{"compound": "M'-YTaO4", "space_group": "P2/c", "system": "(010) surface, against: SiC", "method": "r2SCAN meta-GGA", "semilocal ionisation energy [eV]": 7.90, "semilocal electron affinity [eV]": 3.32}
{"compound": "Cs6Tl2YTe4F23", "space_group": "P2/m", "system": "(110) surface", "method": "r2SCAN+rVV10", "remark": "from the mean of two faces 0.3 eV apart; a learned potential puts a cut that couldn't be used 0.14 J/m² lower; the crystal distorts in a learned potential", "semilocal ionisation energy [eV]": 4.48, "semilocal electron affinity [eV]": 2.15}